Simulation summary

When one F atom captured by the N monovacancy in TaN (tantalum nitride) (P-62m) (F neighboring 5 Ta, incl. N vacancy formation, μ_F from HF with H2 as product, μ_N from pure N) is calculated with PBEsol on rescaled r2SCAN geometries (remark: not checked against measurements), the dissolution energy neglecting zero-point vibrations is 5.38 eV and the heat of solution with the ZPE correction calculated in r2SCAN is 5.32 eV.
When P21/c HfO2 (-2% biaxial strain relative to the polar phase's (101) plane, lowest-energy orientation for this phase) is calculated with DFT (PBEsol) (remark: not checked against measurements; the monoclinic phase is strongly distorted), the smallest pseudocubic lattice constant is 4.917 angstrom, the median of the three pseudocubic lattice parameters is 5.177 angstrom and the longest cell edge in the pseudocubic setting is 5.470 angstrom.
We ran ωB97M-V/C-PCM//B3LYP-D4 on aqueous Si–Br bond breaking by H2O with H3PO4 as promoter in Si(SiH3)3–Br (cluster model for Si following halogen-based etching) (3 added explicit waters, c(etchant) = 1 mol/L, along the associative path) (remark: this method missed its lab check; no saddle was found, so a constrained structure stands in for it) and found that its activation free energy from the separated reactants to the first transition state (Si–O bond formation) at 25 °C is 46.1 kJ/mol.
When Ce-doped polar orthorhombic Hf0.5Zr0.5O2 (Pca2₁) with Ce on 6.25% of cation sites (ε = -2% (biaxial), (001) film, Hf15Zr15Ce2O64 SQS supercell, uniform P reversal, spacer and polar layers trading places) is calculated with r2SCAN meta-GGA (remark: the same calculation in r2SCAN+rVV10 missed its lab check; real films switch at far lower fields), the intrinsic coercive field from the maximum slope of the switching path, forward is 13.0 MV/cm and the theoretical intrinsic coercivity from the steepest slope of the polarization-reversal path, backward is 12.9 MV/cm.
When Si-doped m-Hf0.5Zr0.5O2 (P21/c), 3.12 cat% Si (0 GPa, Zr16Hf15SiO64 quasirandom supercell, single configuration) is calculated with r2SCAN+rVV10, the volumetric mass density is 7.782 g/cm^3 and the effective frequency of the polar phonons is 352 cm⁻¹.
When Ga/Cl co-substituted rutile TiO2 (2 Ti-site Ga and 2 O-site Cl per 8 f.u.) (lowest-energy ordering found, stress-free Cm structure, ideal rutile setting with a ≤ b, clamped single-domain response at 0 K) is calculated with r2SCAN+rVV10 with PBEsol's Born charges and ε∞ (remark: this method missed its lab check; the cell is polar, so this may be a frozen ferroelectric's response; undoped rutile TiO2 comes out much too soft), the Tr(ε_static)/3 is 35.1, the a-axis static dielectric constant is 30.7, the zero-frequency dielectric constant for E ∥ b is 30.7 and the static k value in the c direction is 43.8.
We ran BEEF-vdW on rev-vdW-DF2 geometries on an ordered monolayer of the thiol C4H10S (R-SH → RS* + ½ H2, R = butyl) on bare Ir(111) (4.49 molecules per nm², 2 per cell) (remark: not checked against measurements; a thicker slab probably binds a little more strongly) and found that its average reaction energy per adsorbate (uncoated surface and gas as reference, negative = favourable) is -1.50 eV.
When the aqueous conversion of [WO2(C3H3O4)(OH)(H2O)] (distorted octahedral, singlet, ligand bound by 2 carboxyl O, protonated at carboxyl O) to [WO(C3H3O4)(OH)3(H2O)] (octahedral, singlet, ligand bound by 1 carboxyl O, protonated at carboxyl O) (balanced by liquid water; ligand, in any protonation state: malonate) is calculated with LC-ωPBE-D3(BJ)/SMD//B3LYP-D4 with no outer waters (remark: not checked against measurements), the standard Gibbs energy difference (products − reactants) at 25 °C is 12.5 kJ/mol.
We ran r2SCAN meta-GGA on an O atom (bonded to 3 In and 1 Zn; to 3 In without the defect; 3.90 Å from the defect) at interstitial H (charge +1; as a hydroxyl; nearest metals Zn at 2.4 Å, Zn at 2.5 Å, Zn at 2.7 Å, In at 3.1 Å and Ga at 3.4 Å) in low-density amorphous InGaZnO4 (5.53 g/cm³) (remark: such values missed their lab check; a learned potential made the glass; includes a lasting rearrangement of the glass) and found that its ¹⁷O quadrupole coupling C_Q (eQV_zz/h) is 2.40 MHz and its asymmetry parameter of the nuclear quadrupole interaction is 0.66.
We ran RPBE//r2SCAN+rVV10 on the etch step *ZrBr + HBr(g) → *ZrBr-Br + H (on 1 O) (HBr splitting its H-Br bond; once the site has reacted with 1 HBr) on adsorbate-free m-ZrO2(-111) (A = 1.33 nm² per surface cell) (remark: not checked against measurements) and found that its adsorption energy E_ads prior to reaction, with negative values for exothermic adsorption is -0.18 eV.
When the aqueous cleavage of the Ge-Si bond of GeF3-SiH3 (a cluster model of SiGe) by OH⁻ (3 further explicit waters, etchant at 1 mol/L, associative path) is calculated with DLPNO-CCSD(T)/CBS//B3LYP-D4 plus ωB97M-V/SMD solvation (remark: this method missed its lab check; ωB97M-V's barriers for Ge and SiGe are far above those from measured etch rates), the Gibbs energy of activation at 25 °C taken as the largest increase from the reactants or any preceding minimum is 167.8 kJ/mol and the log₁₀(k_TST/s⁻¹) per bond (25 °C, [etchant] = 1 M) is -16.6.
When an O atom (neighbours Zn at 1.96 Å (which has 4 O), Zn at 1.98 Å (4 O), In at 2.25 Å (5 O), In at 2.29 Å (6 O); 2.46 Å from the defect) at interstitial H (charge -1; as H on metal; nearest metals Zn at 1.6 Å, In at 2.1 Å, Ga at 2.7 Å, Zn at 2.8 Å and In at 3.2 Å) in amorphous In-Ga-Zn oxide (In:Ga:Zn = 2:1:1) is calculated with r2SCAN meta-GGA (remark: not checked against measurements; a learned potential made the glass; usually not the lowest form at this charge; without the cell's charged background, about 0.2 eV higher per unit of positive charge; with the core hole its sign may differ), the O 1s binding energy shift in the initial-state approximation, relative to the O mean in the pristine film is -0.18 eV and the initial-state O 1s core-level binding energy shift relative to the same atom in the defect-free structure is -0.35 eV.
We ran ωB97X-D3(BJ) on gaseous SiPhCl3⁻ (doublet, anion of: trichloro(phenyl)silane) and found that its minimum Hirshfeld atomic spin population ρs(Cl) is 0.04 and its max. Hirshfeld spin on any one Cl atom is 0.18.
When SiHCl3 on β-Si3N4(0001) (6.0 F/nm², 6.0 NH/nm²) (molecular adsorbate, areal density 0.67 nm⁻²) is calculated with HSE06-D3//r2SCAN+rVV10 (remark: not checked against measurements), the Ead (negative values indicate attraction to the surface) is -0.51 eV.
We ran HSE06-D3(BJ)//r2SCAN+rVV10 on the reaction GaCl3 → GaCl2* + Cl* on a-Al2O3 with an OH site density of 7.2 sites/nm² (slab cell with a surface area of 1.11 nm²) (remark: r2SCAN+rVV10 missed its lab check on barriers; a higher saddle may lie on the way; includes a surface proton's move; one patch of a glass that a learned potential made; other bonds change too; the slab has a lower form) and found that its activation barrier from the adsorbed state is 0.47 eV.
When interstitial F at the asymmetric 70° grain boundary (10 -6 -4 1)/(8 -6 -2 -9) in hcp Ru (site ranked 11 of 79 from the most stable by a learned potential, 0.99 solute atoms per nm²) is calculated with r2SCAN meta-GGA, the smallest distance between an fluorine atom and any ruthenium atom is 2.11 angstrom, the net Bader charge of the F solute atom is -0.73 e and the Voronoi volume of the F solute is 12.9 Å³.